oxygen vacancy (V_O) in amorphous InGaZnO4 quenched at 270 K/ps, site-averaged value; DD-PBE0 + transition-state theory with r2SCAN prefactors (remark: a learned potential made the glass; not checked against measurements; leaves out hops that are too fast for the theory, which lowers the mean); log10 vacancy hopping rate [s⁻¹], lowest-Ea jump, charge +2, 100 °C 3.8